| Crystal | Space group | Case | Theory | Remark | net unpaired spin on all lanthanum atoms combined [electrons] | net unpaired spin on all oxygen atoms combined [electrons] | net unpaired spin on all silicon atoms combined [electrons] | net unpaired spin on all zirconium atoms combined [electrons] |
|---|---|---|---|---|---|---|---|---|
| hexagonal La2O3 | P-3m1, #164 | zirconium–silicon complex (Zr_La–Si_La), q = +1, S = 1/2, approximate Cs symmetry | PBEsol on HSE06 geometries | this charge is never the stable one | 0.20 | 0.34 | 0.01 | 0.44 |